Simulation summary

1. LaVO4 [I41/a], (001) surface, 14.8 Å film: DFT (LDA) ionization potential 7.04 eV
2. orthorhombic Nb-Ru-Pd compound Nb<sub>5</sub>Ru<sub>6</sub>Pd(001) surface [Immm], 12.7 Å thick: DFT (PBEsol) density of states within about 0.2 eV of the Fermi level 0.766 states/eV per atom
3. monoclinic Sn<sub>2</sub>GeSi<sub>11</sub> [Cm]: hybrid DFT (HSE06) calculated widest gap near the Fermi level 0.591 eV, calculated gap between filled and empty levels 0.591 eV
4. tetragonal BiSO(100) surface [I4/mmm], 5.9 Å thick: DFT (LDA) (remark: doubtful: it includes the strain energy of another functional's geometry) surface energy 0.85 J/m²
5. tetragonal Pd-Zn compound PdZn<sub>3</sub>(100) surface [I4/mmm], 7.5 Å thick: optB88-vdW (remark: doubtful: it includes the strain energy of another functional's geometry) surface energy 1.21 J/m²
6. KNiIrCl6 [P312]: DFT (PBEsol) largest spin moment on one atom 1.403 μB
7. tetragonal YRhNiB<sub>2</sub>C [I-4m2]: DFT (r2SCAN) density of states within about 0.2 eV of the Fermi level 0.191 states/eV per atom
8. C15 NbCr<sub>2</sub>, Sc<sub>Nb</sub> center, 1 in every 8 substituted: DFT (PBEsol) density of states within about 0.4 eV of the Fermi level 0.965 states/eV per atom
9. CoPd4Al5 [P4/mmm], (101) surface, 8.7 Å film: DFT (PBEsol) mean distance to the nearest neighbour 2.500 Å, distance between the film's outermost nuclei 7.870 Å, shortest distance between two atoms 2.336 Å
10. rhombohedral Nb-W-Mo compound Nb<sub>3</sub>W<sub>2</sub>Mo<sub>2</sub>(10-11) surface [R-3m], 7.7 Å thick: DFT (PBEsol) work function 4.22 eV
11. Mg2Ni3As [P63/mmc], (10-10) surface, 4.3 Å film: hybrid DFT (HSE06) density of states within about 0.2 eV of the Fermi level 0.525 states/eV per atom
12. MgNiP2O7 [C2], N substituting for O (site 1 of 4), 1 in 21: DFT (r2SCAN) net spin moment of the cell 6.999 μB, largest spin moment on one atom 1.753 μB